At the SG4 level, the (100) orthorhombic ordered Ba1.5Sr1.5Mg surface (#71) (8.9 Å thick film) shows an average DOS within approximately ±0.2 eV of the Fermi level of 1.323 states/eV per atom.
At the PET-OMat-S (machine-learned potential) level, Zn substituting for Si in CsCl-type CoSi (Pm-3m) (1 in 16) shows a ΔE_sub of -0.1 eV.